Q: What does r2SCAN meta-GGA give for BiTaNbGe2Sb (space group Imm2) (remark: doubtful: it includes the strain energy of another functional's geometry)?
A: The formation energy referenced to the P4mm phases of BiNb2Ge2Sb and BiTa2Ge2Sb is -1.138 meV per atom.